DFT results

Q: What does rev-vdW-DF2 give for the reaction CH₃NC(CH₃)NC* + O* → CH₂NC(CH₃)NC* + OH* on the Ni(111) surface?
A: The dTS(C-H), breaking bond is 1.56 Å, the TS H···O distance (bond formation) is 1.10 Å, the imaginary frequency of the transition state (magnitude, rigid slab) is 869 cm^-1, the net charge on the adsorbate at the saddle point (Bader partitioning) is -1.17 e and the zero-point energy correction to the forward activation energy is -0.16 eV.

Task: estimate the rev-vdW-DF2//r2SCAN+rVV10 result for initially bare monoclinic ZrO2(-111), after replacing 6.8 O per nm² by 2 Cl each (1.33 nm² cell) (remark: a rebuilt layer, which a real surface needn't reach).
Answer: modification-induced vacuum level shift, measured against the potential deep inside the slab 1.39 eV

Task: estimate the ωB97M-V//r2SCAN+rVV10 result for the reaction N-H* + HfCl4 → N-HfCl3* + HCl at a full inhibitor layer of 2,2,6,6-tetramethyl-3,5-heptanedione (enol) (bound by Hthd + NH2* → C11H19O2* + NH3; 1.7 per nm²), less one molecule per cell, on a-Si₃N₄ with an areal density of 4.3 per nm² for NH₂ and 4.3 per nm² for NH (1.16 nm² supercell) (remark: not checked against measurements; its edge-sharing tetrahedra may be unusually reactive; one patch of a glass that a learned potential made; the reference layer relaxed to a lower form; the slab has a lower form).
Answer: apparent barrier (transition state vs. separated reactants) -0.98 eV, activation barrier relative to the adsorbed state 1.28 eV, transition-state destabilization by the inhibitor (positive if raised), inhibited minus uninhibited surface at their respective best sites 0.35 eV, ΔE, separated reactants → adsorbed products -1.22 eV and reaction energy including product desorption, relative to the separated reactants -0.81 eV

Task: estimate the transition-state theory on r2SCAN+rVV10 result for MoO2Br2 adsorbed on clean TiN(100) surface (1.16 nm² supercell) (remark: not checked against measurements).
Answer: Arrhenius E_des for intact molecular desorption at 250 °C 4.77 eV, log10(A_des / s⁻¹) for molecular desorption at 250 °C 18.7, log10 k_des (k_des in s⁻¹) for desorption of the intact molecule at 150 °C -38.1, log10 k_des (k_des in s⁻¹) for desorption of the intact molecule at 250 °C -27.2, log10 k_des (k_des in s⁻¹) for desorption of the intact molecule at 350 °C -19.9 and log10 k_des (k_des in s⁻¹) for desorption of the intact molecule at 450 °C -14.6

Q: What does transition-state theory on r2SCAN+rVV10 give for H2 adsorbed on bare Ru(0001) slab (1.01 nm² supercell) (remark: the adsorbed molecule has a nearly broken bond)?
A: The Arrhenius E_des for intact molecular desorption at 250 °C is 0.64 eV, the log10(A_des / s⁻¹) for molecular desorption at 250 °C is 14.7, the log10 k_des (k_des in s⁻¹) for desorption of the intact molecule at 150 °C is 7.1, the log10 k_des (k_des in s⁻¹) for desorption of the intact molecule at 250 °C is 8.5, the log10 k_des (k_des in s⁻¹) for desorption of the intact molecule at 350 °C is 9.5 and the log10 k_des (k_des in s⁻¹) for desorption of the intact molecule at 450 °C is 10.2.

Q: What does HSE06 hybrid DFT give for a Cd atom occupying a Hf lattice site in monoclinic hafnium(IV) oxide (lowest-energy configuration for each charge state) (remark: not checked against measurements)?
A: The lowest principal value of the force dipole tensor at defect charge q = 0 (positive when it dilates the crystal) is 3.9 eV, the second-largest principal component of the elastic dipole tensor for charge state 0 (positive if the defect expands the lattice) is 11.9 eV and the highest principal component of the elastic dipole tensor, P_max (charge state 0, positive for expansion of the host) is 15.2 eV.

Task: estimate the HSE06 on r2SCAN geometries result for an In atom (bonded to 5 O; 3.12 Å from the defect) at interstitial H (charge +1; as a hydroxyl; nearest metals Zn at 2.4 Å, Zn at 2.5 Å, Zn at 2.6 Å, Zn at 2.6 Å and Zn at 2.7 Å) in amorphous In-Zn oxide (In:Zn = 1:5) (remark: such values missed their lab check, which had only other elements; a learned potential made the glass; includes a lasting rearrangement of the glass).
Answer: quadrupole coupling constant C_Q of ¹¹⁵In -117 MHz

Q: What does HISS give for an O vacancy with added H near the interface of amorphous Al2O3 on amorphous In3GaZn2O8 (0.6 Å into the amorphous In3GaZn2O8 from interface 2) (remark: one site in one model; a lower structure may be missing; the passivant doesn't stay bonded at the defect; not checked against measurements)?
A: The energy change on passivation, atoms exchanged with H₂ molecules, Fermi level at midgap of amorphous In₃GaZn₂O₈ (negative if exothermic) is -1.48 eV.